Computed values

We ran r²SCAN on CaZn2Ga3 (space group P6/mmm) and found that its ΔE_f is -0.2 eV/atom.
We ran SCAN on LaAgIn₅ (space group P4/mmm, tetragonal) and found that its ΔE_f is -0.4 eV/atom.
We ran LAK on ZrVNb2N4 (space group Pmm2) (remark: doubtful: it includes the strain energy of another functional's geometry) and found that its ΔE_f is -1.2 eV/atom.
When MnAlO₃ (space group R3̄, rhombohedral) is calculated with LDA (remark: not the ground state; doubtful: it includes the strain energy of another functional's geometry), the ΔE_f is -2.6 eV/atom.